Q: What does r2SCAN ΔSCF on r2SCAN+rVV10 geometries give for a Te atom (bonded to 2 C) of gaseous diisopropyltellurium (Te(iPr)2) (isolated molecule) (remark: its lab check passed, but lacked some of these elements; its calibration, in a metal, may not carry over)?
A: The tellurium 3d5/2 ionisation energy referred to the vacuum level and calibrated against one measured line is 578.97 eV.

Task: estimate the r2SCAN ΔSCF on r2SCAN+rVV10 geometries result for a Te atom (bonded to 2 Si) of gaseous bis(trimethylsilyl)tellurium (Te(SiMe3)2) (isolated molecule) (remark: its lab check passed, but lacked some of these elements; its calibration, in a metal, may not carry over).
Answer: tellurium 3d5/2 ionisation energy referred to the vacuum level and calibrated against one measured line 578.44 eV